DFT results

Task: estimate the r²SCAN result for an O atom (bonded to 1 In, 1 Ga and 1 Zn; 2.95 Å from the defect) at interstitial H (charge -1; as H on metal; nearest metals Zn at 1.5 Å, Ga at 2.5 Å, Ga at 2.7 Å, In at 2.9 Å and Ga at 3.0 Å) in a-InGaZnO4 (cooling rate 3 K/ps) (remark: not checked against measurements; a learned potential made the glass; usually not the lowest form at this charge; includes a lasting rearrangement of the glass; without the cell's charged background, about 0.2 eV higher per unit of positive charge; with the core hole its sign may differ).
Answer: initial-state O 1s core-level binding energy shift relative to the O average in the defect-free film -0.18 eV and ΔEB(O 1s, initial state) with respect to the same site in the defect-free cell 0.05 eV